compound; space group; system; theory; remark; result
monoclinic hafnia; P2_1/c, no. 14; Si–Lu defect pair (Si_Hf–Lu_Hf), charge 0, spin 1/2, about C1 symmetry, nucleus: Hf with 7 O at 2.02 to 2.27 Å, 2.12 Å from the atom with the most spin; DD-PBE0 on HSE06 geometries; a lower, rearranged state exists; net spin on the atom (in its Voronoi cell) -0.015 electrons
Cu3Al; Pmmn, no. 59; freestanding [010]-oriented nanowire, 0.6 nm in diameter,, with the a axis shorter than b, 12 atoms per repeat, as Al3Cu9; PBEsol on rescaled r2SCAN geometries; "this method missed its lab check on elements' work functions; partly reconstructed from the ideal cut"; work function 4.34 eV
α-cristobalite SiO2(101) with 4.9 single silanols per nm²; -; "reaction O-AlCl2* + H2O2 → O-AlCl(OOH)* + HCl (co-reactant's ligand exchange; following O-H* + AlCl3 → O-AlCl2* + HCl; the grafted Al is bonded to one O and one OH of the surface), 1.63 nm² cell"; r2SCAN+rVV10; not checked against measurements; "adsorption energy before reaction (negative if bound) -1.01 eV; reaction energy (from the separated reactants to the separated products) 0.22 eV; reaction energy (from the separated reactants to the adsorbed products, before desorption) -0.25 eV; desorption energy of the gaseous product 0.46 eV"
N dangling bond (backed by two Si) with added F near the interface of Si3N4 on the polar faces of GaN; -; 1.8 Å into the amorphous Si3N4 from interface 2, the N face, (000-1), of GaN against Si3N4; HSE06; "one site in one model; the site was built around H, so may be tight; a lower structure may be missing; the passivant doesn't stay bonded at the defect; the defect moves or rebonds away from this site; not checked against measurements"; "binding energy (positive if bound) relative to a free F atom (charge -1 before and after) 3.19 eV; binding energy (positive if bound) relative to a free F atom (Fermi level at mid-gap of GaN) 3.19 eV; binding energy (positive if bound) relative to a free F atom (Fermi level at the CBM of GaN) 4.62 eV"
bare Ta(110); -; "O atom (bonded to C; one of 2 alike) of intact adsorbed Mo(CO)6, coverage 0.81 per nm²"; PBEsol ΔSCF on r2SCAN+rVV10 geometries; "its lab check passed, but had no case like this; a charge-transfer final state, so the main line may lie higher"; core-level O 1s binding energy (from the Fermi level, calibrated to one measured line) 532.32 eV
rutile titania; -; substitutional Ru on the Ti site (Ru_Ti), charge +2, spin 1, about C2 symmetry; r2SCAN on HSE06 geometries; -; "net spin on all the O atoms 0.62 electrons; net spin on all the Ru atoms 1.31 electrons; net spin on all the Ti atoms 0.07 electrons"
the aqueous conversion of [Cu(CN)2(H2O)]⁻ (T-shaped, singlet, ligand bound by 2 C) to [Cu(CN)2]⁻ (linear, singlet, ligand bound by 2 C); -; "balanced by liquid water; ligand, in any protonation state: cyanide"; LC-ωPBE-D3(BJ)/SMD//B3LYP-D4 with no outer waters; not checked against measurements; standard Gibbs energy change at 25 °C -7.1 kJ/mol
Fe_2 on clean RuO2(110); -; lowest form found, unreacted with the surface; PBEsol; "the same calculation in r2SCAN+rVV10 missed its lab check; the slab's magnetism may be an artefact"; "binding energy per atom against isolated adatoms (positive if bound) 0.24 eV; energy to detach one atom as an isolated adatom 0.48 eV; energy per atom relative to the bulk metal 1.12 eV; binding energy per atom against free atoms (positive if bound) 4.54 eV"
CH2CH(CH)O* → CHCH(CH)O* + H* on Ir(100); -; -; optB88-vdW//rev-vdW-DF2; the same calculation in rev-vdW-DF2 missed its lab check; activation barrier from the adsorbed reactant 0.76 eV
zinc-blende CdTe; F-43m; interstitial Mg; r2SCAN+rVV10 with HSE06 band edges + a hydrogenic model with r2SCAN's band mass; "a lower state may be missing; spin-orbit coupling matters here, and is left out"; "transition level above valence band (+2/+1) 1.52 eV; transition level below conduction band (+2/+1) 0.05 eV; transition level above valence band (+1/0) 1.56 eV; transition level below conduction band (+1/0) 0.01 eV"
Ni(CO)2 on Si-terminated NiSi2(111) with 15.6 Ni atoms per nm² preadsorbed; -; 1.15 nm² cell; optB88-vdW//rev-vdW-DF2; the same calculation in rev-vdW-DF2 missed its lab check on clean surfaces; "formation energy (against Ni(s), CH4(g), H2O(g) and H2(g)) 2.26 eV; change in adsorption energy from the clean surface (positive if weaker) -0.49 eV"
beta-silicon carbide; -; N–C defect pair (N_C–C_Si), 3C polytype, charge 0, spin 1/2, about C3v symmetry, nucleus: N with 3 Si at 1.77 Å, part of the defect, 2.72 Å from the atom with the most spin; HSE06; -; "isotropic ¹⁴N hyperfine coupling a 15.5 MHz; axial ¹⁴N hyperfine coupling b (A∥ = a + 2b) 0.55 MHz; quadrupole coupling eQVzz/h of ¹⁴N -2.50 MHz; field-gradient asymmetry η 0.00; net spin on the atom (in its Voronoi cell) 0.015 electrons; net s spin on the atom (in its PAW sphere) 0.005 electrons"
AlN (aluminum nitride); P6_3mc, no. 186; N vacancy at the perfect basal screw dislocation, Burgers vector 1/3⟨11-20⟩, line along ⟨11-20⟩, core structure: shuffle set, in the middle of a six-membered ring, one defect per 12.4 Å of line; HSE06 on r2SCAN geometries; the same calculation in r2SCAN missed its lab check in Si; "binding energy to the dislocation (positive if they attract, charge +1) 1.24 eV; binding energy to the dislocation (positive if they attract, charge +3) 2.77 eV; binding energy to the dislocation (positive if they attract, charge 0) 2.03 eV; binding energy to the dislocation (positive if they attract, charge -1) 3.03 eV; binding energy to the dislocation (positive if they attract, charge -2) 3.35 eV"
Si(100)-(2×1):H with one H per dimer atom; -; "etch step Br2(g) → Br (on a further Si and a further Si) + Br (on a further Si), with the surface's Si-Si parted (the first reaction of Br2 near the Si-Si back bond of (*Si)2SiBr2; once the site has reacted with 1 HBr), 1.18 nm² cell"; r2SCAN+rVV10; so low a frequency is only rough; lower bound on the transition state's imaginary frequency 43 cm-1
CCHCH2CHC* + O* → CCHCHCHC* + OH* step on the (111) surface of Pt; -; -; RPBE//rev-vdW-DF2; not checked against measurements; reaction energy (each species adsorbed separately) -0.10 eV
gas-phase ligand exchange between Hf(CH3O)4 and Zn(C2H5)2 to form Hf(C2H5)(CH3O)3 and Zn(C2H5)(CH3O); -; -; ωB97X-D3(BJ); -; "Hf-C distance (new bond in the first product) 2.23 Å; Hf-C Mayer bond order (new bond in the first product) 0.95; Hirshfeld charge on the Hf in the first product 0.83 e; Zn-O distance (new bond in the second product) 1.78 Å; Zn-O Mayer bond order (new bond in the second product) 0.90; Hirshfeld charge on the Zn in the second product 0.55 e"